First-principles data

1. third TS of the aqueous Ga(OH)2(H2O)-AsH2 + H3PO4 reaction (Ga-As bond-breaking pathway, cluster model of GaAs), 6 further explicit waters, etchant at 1 mol/L, a path on which the metal first binds the new group; at this point: Ga-As breaks: B3LYP-D4/C-PCM (remark: the vibrations don't confirm a saddle) Ga-As distance (bond to the leaving group) 3.227 Å, magnitude of the imaginary frequency 27 cm-1
2. the intermediate in the aqueous cleavage of the Ga-As bond of Ga(OH)2(H2O)-AsH2 (a cluster model of GaAs) by water, 3 further explicit waters, in pure water, hydrolysis; at this point: with the bond whole and no new group other than water on the metal: B3LYP-D4/C-PCM Ga-As distance (bond to the leaving group) 2.493 Å
3. intermediate 1 in the scission of the Ga-As bond of GaAs (cluster model Ga(OH)2(H2O)-AsH2) by H2SO4 in an aqueous medium, 3 further explicit waters, etchant at 1 mol/L, its parts already together, a path on which the metal first binds the new group; at this point: with the bond whole and no new group other than water on the metal: B3LYP-D4/C-PCM Ga-As distance (bond to the leaving group) 2.593 Å
4. the second transition state in the aqueous cleavage of the Ga-As bond of Ga(OH)2(H2O)-AsH2 (a cluster model of GaAs) by OH⁻, 4 further explicit waters, etchant at 1 mol/L, hydrolysis; at this point: H transfer: B3LYP-D4/C-PCM Ga-As distance (bond to the leaving group) 4.052 Å, magnitude of the imaginary frequency 1168 cm-1
5. the sixth intermediate in the aqueous oxidation of the Ga-As bond of GaCl2(H2O)-AsH2 (a cluster model of GaAs) by Br2, 3 further explicit waters, etchant at 1 mol/L, multistep oxidation; at this point: with the bond whole and a new group other than water on the metal after the oxidant has split: B3LYP-D4/C-PCM Ga-As distance (bond to the leaving group) 2.519 Å, Ga-Br distance (new bond) 2.353 Å, angle between the new bond and the bond to the leaving group 107 degrees